crystal	space group	theory	remark	result
Hf3TiC4	Pm-3m	r2SCAN	-	Ep,mid/Ep,max of the three principal plasma energies 1; solar absorption efficiency of a flat surface 50 %; luminous transmittance in daylight (10 nm film) 30 %; plasmonic FOM (−Re ε/Im ε) at 633 nm 0.00; R(633 nm) 45 %; polarization-dependent reflectance difference (633 nm) 0 points
Cu3Au-type MnNi3	-	r2SCAN	-	Ep,mid/Ep,max of the three principal plasma energies 1; solar absorption efficiency of a flat surface 38 %; luminous transmittance in daylight (10 nm film) 13.1 %; plasmonic FOM (−Re ε/Im ε) at 555 nm 0.12; R(555 nm) 64 %; polarization-dependent reflectance difference (555 nm) 0 points
Sc2SnO2	I4/mmm	r2SCAN+rVV10	-	Ep,mid/Ep,max of the three principal plasma energies 1; solar absorption efficiency of a flat surface 47 %; luminous transmittance in daylight (10 nm film) 59 %; plasmonic FOM (−Re ε/Im ε) at 633 nm 0.00; R(633 nm) 36 %; polarization-dependent reflectance difference (633 nm) 9 points
Hf4CoGa	P4/nbm	r2SCAN	-	Ep,mid/Ep,max of the three principal plasma energies 0.66; solar absorption efficiency of a flat surface 40 %; luminous transmittance in daylight (200 nm film) 0.00 %; plasmonic FOM (−Re ε/Im ε) at 555 nm 0.07; R(555 nm) 52 %; polarization-dependent reflectance difference (555 nm) 2 points
TiTeSe	P3m1	r2SCAN+D4	-	Ep,mid/Ep,max of the three principal plasma energies 1; solar absorption efficiency of a flat surface 56 %
Sc4PtGa3	Pmm2	r2SCAN	-	Ep,mid/Ep,max of the three principal plasma energies 0.50; solar absorption efficiency of a flat surface 43 %; luminous transmittance in daylight (10 nm film) 34 %; plasmonic FOM (−Re ε/Im ε) at 633 nm 0.30; R(633 nm) 57 %; polarization-dependent reflectance difference (633 nm) 8 points
TiTc2Sb	Fm-3m	r2SCAN+rVV10	-	Ep,mid/Ep,max of the three principal plasma energies 1; solar absorption efficiency of a flat surface 50 %; luminous transmittance in daylight (10 nm film) 14 %; plasmonic FOM (−Re ε/Im ε) at 633 nm 0.00; R(633 nm) 50 %; polarization-dependent reflectance difference (633 nm) 0 points
Sc4GeTe3	Cmmm	r2SCAN	-	Ep,mid/Ep,max of the three principal plasma energies 0.88; solar absorption efficiency of a flat surface 61 %; luminous transmittance in daylight (10 nm film) 43 %; plasmonic FOM (−Re ε/Im ε) at 633 nm 0.00; R(633 nm) 38 %; polarization-dependent reflectance difference (633 nm) 6 points
Heusler TbCu2In	-	r2SCAN+rVV10	-	Ep,mid/Ep,max of the three principal plasma energies 1; solar absorption efficiency of a flat surface 46 %; luminous transmittance in daylight (10 nm film) 28 %; plasmonic FOM (−Re ε/Im ε) at 633 nm 0.00; R(633 nm) 46 %; polarization-dependent reflectance difference (633 nm) 0 points
AcCu2Al5	Immm	r2SCAN	-	Ep,mid/Ep,max of the three principal plasma energies 0.86; solar absorption efficiency of a flat surface 37 %; luminous transmittance in daylight (200 nm film) 0.00 %; plasmonic FOM (−Re ε/Im ε) at 555 nm 0.08; R(555 nm) 64 %; polarization-dependent reflectance difference (555 nm) 4 points
Cd2Sn2SbAs3	C2	r2SCAN+rVV10	only rough, in a semimetal	Ep,mid/Ep,max of the three principal plasma energies 0.80
perovskite Ti3AlN	-	r2SCAN	-	Ep,mid/Ep,max of the three principal plasma energies 1; solar absorption efficiency of a flat surface 48 %; luminous transmittance in daylight (10 nm film) 17 %; plasmonic FOM (−Re ε/Im ε) at 633 nm 0.00; R(633 nm) 47 %; polarization-dependent reflectance difference (633 nm) 0 points
Y5Co19P12	P-62m	r2SCAN	-	Ep,mid/Ep,max of the three principal plasma energies 0.38; solar absorption efficiency of a flat surface 47 %; luminous transmittance in daylight (10 nm film) 23 %; plasmonic FOM (−Re ε/Im ε) at 633 nm 0.00; R(633 nm) 53 %; polarization-dependent reflectance difference (633 nm) 4 points
LaGeSi	Imma	r2SCAN	-	Ep,mid/Ep,max of the three principal plasma energies 0.97; solar absorption efficiency of a flat surface 39 %; luminous transmittance in daylight (10 nm film) 29 %; plasmonic FOM (−Re ε/Im ε) at 800 nm 0.44; R(800 nm) 66 %; polarization-dependent reflectance difference (800 nm) 11 points
HgTi3N2	P6_3/mmc	r2SCAN	-	Ep,mid/Ep,max of the three principal plasma energies 1; solar absorption efficiency of a flat surface 40 %; luminous transmittance in daylight (10 nm film) 25 %; plasmonic FOM (−Re ε/Im ε) at 633 nm 0.23; R(633 nm) 59 %; polarization-dependent reflectance difference (633 nm) 1 points
TmNiGe	Pnma	r2SCAN	-	Ep,mid/Ep,max of the three principal plasma energies 0.74; solar absorption efficiency of a flat surface 51 %; luminous transmittance in daylight (10 nm film) 32 %; plasmonic FOM (−Re ε/Im ε) at 633 nm 0.00; R(633 nm) 49 %; polarization-dependent reflectance difference (633 nm) 13 points
Hf9W4Co	P63/mmc	r2SCAN	-	Ep,mid/Ep,max of the three principal plasma energies 0.66; solar absorption efficiency of a flat surface 40 %; luminous transmittance in daylight (200 nm film) 0.00 %; plasmonic FOM (−Re ε/Im ε) at 555 nm 0.00; R(555 nm) 54 %; polarization-dependent reflectance difference (555 nm) 3 points
Zr3CoSi3	C2/m	r2SCAN	-	Ep,mid/Ep,max of the three principal plasma energies 0.98; solar absorption efficiency of a flat surface 47 %; luminous transmittance in daylight (10 nm film) 25.9 %; plasmonic FOM (−Re ε/Im ε) at 555 nm 0.00; R(555 nm) 48 %; polarization-dependent reflectance difference (555 nm) 4 points
TmMgGa	P-62m	r2SCAN	-	Ep,mid/Ep,max of the three principal plasma energies 0.66; solar absorption efficiency of a flat surface 39 %; luminous transmittance in daylight (10 nm film) 17 %; plasmonic FOM (−Re ε/Im ε) at 633 nm 0.081; R(633 nm) 62 %; polarization-dependent reflectance difference (633 nm) 1 points
NiCu7	Fm-3m	r2SCAN	-	Ep,mid/Ep,max of the three principal plasma energies 1; solar absorption efficiency of a flat surface 25 %; luminous transmittance in daylight (200 nm film) 0.00 %; plasmonic FOM (−Re ε/Im ε) at 555 nm 0.96; R(555 nm) 69 %; polarization-dependent reflectance difference (555 nm) 0 points
Hg8In	C2/m	r2SCAN	-	Ep,mid/Ep,max of the three principal plasma energies 0.99; solar absorption efficiency of a flat surface 30 %; plasmonic FOM (−Re ε/Im ε) at 1550 nm 3.29; R(1550 nm) 93 %; polarization-dependent reflectance difference (1550 nm) 4 points
laitakarite (Bi4Se3)	-	r2SCAN+rVV10	only rough, in a semimetal	Ep,mid/Ep,max of the three principal plasma energies 1
Hf2Zn	I4/mmm	r2SCAN+rVV10	-	Ep,mid/Ep,max of the three principal plasma energies 1; solar absorption efficiency of a flat surface 47 %; luminous transmittance in daylight (10 nm film) 20 %; plasmonic FOM (−Re ε/Im ε) at 633 nm 0.00; R(633 nm) 50 %; polarization-dependent reflectance difference (633 nm) 3 points
Pd13Te2	C2/m	r2SCAN	-	Ep,mid/Ep,max of the three principal plasma energies 0.93; solar absorption efficiency of a flat surface 32 %; luminous transmittance in daylight (10 nm film) 24 %; plasmonic FOM (−Re ε/Im ε) at 633 nm 0.59; R(633 nm) 67 %; polarization-dependent reflectance difference (633 nm) 2 points
TmTaGe	P4/nmm	r2SCAN	-	Ep,mid/Ep,max of the three principal plasma energies 1; solar absorption efficiency of a flat surface 50 %; luminous transmittance in daylight (200 nm film) 0.00 %; plasmonic FOM (−Re ε/Im ε) at 555 nm 0.00; R(555 nm) 47 %; polarization-dependent reflectance difference (555 nm) 4 points
Pt2MnSi	Cmcm	r2SCAN	-	Ep,mid/Ep,max of the three principal plasma energies 0.76; solar absorption efficiency of a flat surface 49 %; luminous transmittance in daylight (10 nm film) 25 %; plasmonic FOM (−Re ε/Im ε) at 633 nm 0.00; R(633 nm) 49 %; polarization-dependent reflectance difference (633 nm) 11 points
CaUPt2Ge2	Imm2	r2SCAN	only rough, in a semimetal	Ep,mid/Ep,max of the three principal plasma energies 0.75
ThCoSn	P-62m	r2SCAN	-	Ep,mid/Ep,max of the three principal plasma energies 0.54; solar absorption efficiency of a flat surface 44 %; luminous transmittance in daylight (200 nm film) 0.00 %; plasmonic FOM (−Re ε/Im ε) at 555 nm 0.00; R(555 nm) 53 %; polarization-dependent reflectance difference (555 nm) 3 points
Fe5Co2	R-3m	r2SCAN	-	Ep,mid/Ep,max of the three principal plasma energies 1; solar absorption efficiency of a flat surface 38 %; luminous transmittance in daylight (10 nm film) 24 %; plasmonic FOM (−Re ε/Im ε) at 633 nm 0.09; R(633 nm) 54 %; polarization-dependent reflectance difference (633 nm) 3 points
Nd2Mg	Cmcm	r2SCAN	-	Ep,mid/Ep,max of the three principal plasma energies 0.81; solar absorption efficiency of a flat surface 38 %; luminous transmittance in daylight (200 nm film) 0.00 %; plasmonic FOM (−Re ε/Im ε) at 555 nm 0.33; R(555 nm) 59 %; polarization-dependent reflectance difference (555 nm) 9 points
LaAg4Si2	Cmmm	r2SCAN	-	Ep,mid/Ep,max of the three principal plasma energies 0.89; solar absorption efficiency of a flat surface 39 %; luminous transmittance in daylight (10 nm film) 32 %; plasmonic FOM (−Re ε/Im ε) at 633 nm 0.15; R(633 nm) 53 %; polarization-dependent reflectance difference (633 nm) 17 points
L21 Ru2CrSn	-	r2SCAN	only rough, in a semimetal	Ep,mid/Ep,max of the three principal plasma energies 0.80